DFT results

At the r²SCAN level, Br at the Σ5 (310)[001] symmetric tilt grain boundary in fcc Cu (most stable site, one solute atom per 0.81 nm²) shows a solute-to-nearest-Cu distance for the Br solute of 2.33 Å, a Bader charge of the bromine solute of -0.48 e and a Br solute Voronoi volume of 14.7 Å³.